Calculated properties

Compound  Space group  Case  Functional  Remark  Result  experiment
Ba₂LaSbO₆  C2/m, no. 12  -  PBEsol  doubtful: it includes the strain energy of another functional's geometry  energy relative to the R-3 structure -0.06 meV/atom  -
KYS2  R-3m  -  PBE  -  density 3.047 g/cm³; mean distance to the nearest neighbour 2.880 Å; lattice constant a 4.053 Å; lattice constant c 22.08 Å; mean distance from the Y site to its 6 nearest neighbours 2.771 Å  a = 4.022 Å (α-NaFeO2 type, X-ray diffraction)
AuCu3Sn4  P2/m  +0.5% biaxial strain in the (001) plane  MACE-MPA-0 (machine-learned potential)  -  volume 21 Å³/atom  -
Y4S5O  Cm  -  PBEsol  -  hole mass (harmonic mean over directions) 0.508 m_e  -
Ga3AlN4  P-43m  +2% biaxial strain in the (001) plane  PBEsol  -  volume 11 Å³/atom  -
Nb₄TiC₂N₃  P-6m2, no. 187  -  PBE  -  density of states within about 0.2 eV of the Fermi level 0.514 states/eV per atom; spin polarisation near the Fermi level 12.44 %; largest spin moment on one atom 0.178 μB  -
W₂Mo₃  C2/m, no. 12  -  EAM (force field)  -  volume 16 Å³/atom  -
MnCdC₂O₆  R-3, no. 148  lattice parameters set to MnFeC₂O₆ values  optB88-vdW+U  -  largest spin moment on one atom 4.585 μB  -